Computed values

Task: estimate the DD-r2SCANH result for MgGa2GeN4 (I-4).
Answer: calculated band gap 3.7 eV

Q: What does HSE06 give for Rh5Pd (P4/mmm)?
A: The calculated band gap is 0.0 eV.